Simulation summary

r2SCAN+rVV10 run on single-silanol-terminated (101) surface of α-cristobalite SiO2 with a hydroxyl density of 4.9 nm⁻², etch step (*O)HfF3 + H2O(g) → *OH + HfF3(OH)(g) (H2O breaking the last Hf-O back bond; once the site has reacted with 2 HF; Hf in place of the reacting Si atom; the site also has a dative bond to *OH), 1.63 nm² surface cell (remark: the reference surface relaxed to a lower form) finished: change in the cell's outward dipole (after the step, with any gaseous product gone, from the surface before the step) = 0.37 e Å